First-principles data

At the HSE06 hybrid DFT level, a Mg_Ge center in alpha-quartz GeO2 (P3121) (charge -1, spin 1/2, about C2 symmetry, nucleus: Ge with 4 O at 1.73 to 1.74 Å, 4.43 Å from the atom with the most spin, mean of 2 alike) shows a germanium-73 quadrupole coupling constant (QCC) of 9.21 MHz, an electric field gradient asymmetry parameter of 0.71 and a net unpaired spin inside the atomic Voronoi polyhedron of 0.000 electrons.